Calculated properties

Q: What does RPBE//rev-vdW-DF2 give for the reaction Rh(CH2CHCH2)* + O* → Rh(CH2CHCH)* + OH* on the Rh(211) surface?
A: The E_TS − E_IS, with the reactants adsorbed separately as the initial state is 1.35 eV.

Task: estimate the r2SCAN+rVV10//rev-vdW-DF2 result for the elementary step cyclo[C(CCH)CHCH(O)CHCH]* + O* -> cyclo[C(CC)CHCH(O)CHCH]* + OH* on the Ru(10-11) surface (remark: the same calculation in rev-vdW-DF2 missed its lab check).
Answer: E_TS − E_IS, with the reactants adsorbed separately as the initial state 1.76 eV